Simulation summary

[transition-state theory on PBEsol with r2SCAN+rVV10's prefactor] lone Cl ad-atom on Ta(110) (remark: the same calculation in r2SCAN+rVV10 missed its lab check on barriers): rate per path of hopping in the easiest direction (25 °C) = 900000 s⁻¹, rate per path of hopping in the easiest direction (100 °C) = 1.6e+07 s⁻¹, rate per path of hopping in the easiest direction (250 °C) = 4.4e+08 s⁻¹, rate per path of hopping in the easiest direction (400 °C) = 2.7e+09 s⁻¹
[transition-state theory on RPBE with PBEsol's prefactor] single copper adatom on copper (111) with tungsten on a quarter of the top-layer lattice sites (remark: not checked against measurements; the added element's arrangement is assumed): rate per path of hopping in the easiest direction (25 °C) = 5e+09 s⁻¹, rate per path of hopping in the easiest direction (100 °C) = 1.7e+10 s⁻¹, rate per path of hopping in the easiest direction (250 °C) = 6.5e+10 s⁻¹
[transition-state theory on r2SCAN+rVV10] single Cu adatom on Pd(1 ML, pseudomorphic)/W(110) (remark: not checked against measurements; the added element's arrangement is assumed): rate per path of hopping in the easiest direction (25 °C) = 2.6e+07 s⁻¹, rate per path of hopping in the easiest direction (100 °C) = 2.4e+08 s⁻¹, rate per path of hopping in the easiest direction (250 °C) = 3.1e+09 s⁻¹, rate per path of hopping in the easiest direction (400 °C) = 1.3e+10 s⁻¹
[transition-state theory on r2SCAN+rVV10] lone Mo ad-atom on Ir(111) (remark: this method missed its lab check on barriers): rate per path of hopping in the easiest direction (25 °C) = 710 s⁻¹, rate per path of hopping in the easiest direction (100 °C) = 63000 s⁻¹, rate per path of hopping in the easiest direction (250 °C) = 1.1e+07 s⁻¹, rate per path of hopping in the easiest direction (400 °C) = 1.8e+08 s⁻¹
[transition-state theory on RPBE with r2SCAN+rVV10's prefactor] single Mo adatom on Mo(110) at +1.5% biaxial strain (remark: not checked against measurements): rate per path of hopping in the easiest direction (25 °C) = 540 s⁻¹, rate per path of hopping in the easiest direction (100 °C) = 45000 s⁻¹, rate per path of hopping in the easiest direction (250 °C) = 6.8e+06 s⁻¹, rate per path of hopping in the easiest direction (400 °C) = 1.1e+08 s⁻¹
[transition-state theory on RPBE with r2SCAN+rVV10's prefactor] single W atom adsorbed on the Ru(0001) surface at a biaxial tensile strain of 1.5% (remark: not checked against measurements): rate per path of hopping in the easiest direction (25 °C) = 210 s⁻¹, rate per path of hopping in the easiest direction (100 °C) = 22000 s⁻¹, rate per path of hopping in the easiest direction (250 °C) = 4.4e+06 s⁻¹, rate per path of hopping in the easiest direction (400 °C) = 8.4e+07 s⁻¹
[transition-state theory on RPBE with r2SCAN+rVV10's prefactor] lone O ad-atom on Ag(111) (remark: the same calculation in r2SCAN+rVV10 missed its lab check on barriers): rate per path of hopping in the easiest direction (25 °C) = 5.9e+07 s⁻¹, rate per path of hopping in the easiest direction (100 °C) = 6.3e+08 s⁻¹, rate per path of hopping in the easiest direction (250 °C) = 9.2e+09 s⁻¹, rate per path of hopping in the easiest direction (400 °C) = 4.1e+10 s⁻¹
[transition-state theory on RPBE with r2SCAN+rVV10's prefactor] single Rh adatom on uncoated TiN(100) (remark: the same calculation in r2SCAN+rVV10 missed its lab check on barriers; the program warned about an electronic state): rate per path of hopping in the easiest direction (25 °C) = 18000 s⁻¹, rate per path of hopping in the easiest direction (100 °C) = 590000 s⁻¹, rate per path of hopping in the easiest direction (250 °C) = 3.2e+07 s⁻¹, rate per path of hopping in the easiest direction (400 °C) = 2.9e+08 s⁻¹
[transition-state theory on RPBE with PBEsol's prefactor] a single Rh adatom on Rh(111) with a quarter monolayer of C (remark: not checked against measurements; the added element's arrangement is assumed): rate per path of hopping in the easiest direction (25 °C) = 9.3e-11 s⁻¹, rate per path of hopping in the easiest direction (100 °C) = 3.4e-06 s⁻¹, rate per path of hopping in the easiest direction (250 °C) = 0.53 s⁻¹, rate per path of hopping in the easiest direction (400 °C) = 400 s⁻¹
[transition-state theory on RPBE] single Cu adatom on Ni(1 ML, pseudomorphic)/Co(0001) (remark: not checked against measurements; the added element's arrangement is assumed; only a scale, as the barrier is under 3 kT): rate per path of hopping in the easiest direction (25 °C) = 1.8e+11 s⁻¹, rate per path of hopping in the easiest direction (100 °C) = 2.7e+11 s⁻¹, rate per path of hopping in the easiest direction (250 °C) = 4.6e+11 s⁻¹, rate per path of hopping in the easiest direction (400 °C) = 6e+11 s⁻¹